CaMgAl4 (No. 216), Cd-for-Al substitution (CdAl), x_Cd = 6.25% | LDA (remark: doubtful: the cell isn't fully relaxed) | average DOS within approximately ±0.4 eV of the Fermi level 0.514 states/eV per atom
Sc9In3N2 (No. 164), Pb-for-In substitution (PbIn) (site 2 of 2), site fraction 1/6 | PBEsol | substitution energy 0.13 eV
Pb2Cd5Te7 (No. 1), neutral Te vacancy (VTe) (site 1 of 7), 28-site supercell, all Δμ = 0 relative to the elemental phases | TM (remark: doubtful: it includes the strain energy of another functional's geometry) | formation energy 2.05 eV
Ge7Si5 (No. 6), neutral Ge vacancy (VGe) (site 5 of 7), supercell of 24 atoms, under germanium-rich conditions | WC (remark: doubtful: it includes the strain energy of another functional's geometry) | formation energy 2.56 eV